Hg2ZnS2Se (Cm), Sb substituting for S (site 4 of 4), 1 in 12 / HSE06 (remark: doubtful: it includes the strain energy of another functional's geometry) / energy of substitution: 2.4 eV
CaMgNi2In4 (Amm2), Zr substitutional on Ca, 1 in every 4 substituted / PET-MAD-S 1.6 (machine-learned potential) / energy of substitution: 0.4 eV
La2YSb2 (P4/mbm), Sn substitutional on Sb, 1 in every 16 substituted / LDA (remark: doubtful: it includes the strain energy of another functional's geometry) / energy of substitution: 0.7 eV
Ta3W3Mo2 (Amm2), Bi substitutional on Ta (next to 2 Mo, 2 Ta and 4 W), 1 in every 12 substituted / r2SCAN+SOC (remark: doubtful: it includes the strain energy of another functional's geometry) / energy of substitution: 3.4 eV